Computed values

Within ωB97X-D3(BJ), the reactant complex of the gas-phase ligand exchange Ni(EtCp)2 + AlCl3 → Ni(EtCp)Cl + Al(EtCp)Cl2 (in the S = 1 spin state) is found to have a nickel–carbon distance for the bond that the reaction cleaves of 2.20 angstrom, a Mayer bond order of the Ni–C bond broken in the reaction of 1.61, an aluminum–chlorine distance for the bond that the reaction cleaves of 2.11 angstrom, a Mayer bond order of the Al–Cl bond broken in the reaction of 1.15, a nickel–chlorine distance for the bond that the reaction forms of 5.09 angstrom and a Ni-Cl Mayer bond order (bond formed by the reaction) of 0.00.
the transition state of the gas-phase ligand exchange Ni(CH2CHCH2)Cp + SiF4 → NiCpF + SiF3CH2CHCH2 (singlet PES, step 2/2) was studied in ωB97X-D3(BJ) (remark: spin-contaminated), where its nickel–carbon distance for the bond that the reaction cleaves equals 2.19 angstrom, its Mayer bond order of the Ni–C bond broken in the reaction equals 0.80, its silicon–fluorine distance for the bond that the reaction cleaves equals 3.33 angstrom, its Mayer bond order of the Si–F bond broken in the reaction equals 0.03, its nickel–fluorine distance for the bond that the reaction forms equals 1.82 angstrom and its Ni-F Mayer bond order (bond formed by the reaction) equals 0.71.
Within r2SCAN, the Ni_Cu + C_i defect complex in Cu (copper) (No. 225) (108-atom host supercell) is found to have a Ni–C separation in the most stable configuration found of 1.78 angstrom.
the reactant complex of the gas-phase ligand exchange Ni(CH2CHCH2)Cp + Ga(CH3)3 → Ni(CH3)Cp + Ga(CH2CHCH2)(CH3)2 (singlet) was studied in ωB97X-D3(BJ), where its nickel–carbon distance for the bond that the reaction cleaves equals 1.96 angstrom, its Mayer bond order of the Ni–C bond broken in the reaction equals 2.00, its gallium–carbon distance for the bond that the reaction cleaves equals 1.98 angstrom, its Mayer bond order of the Ga–C bond broken in the reaction equals 1.04, its nickel–carbon distance for the bond that the reaction forms equals 3.73 angstrom and its Ni-C Mayer bond order (bond formed by the reaction) equals 0.00.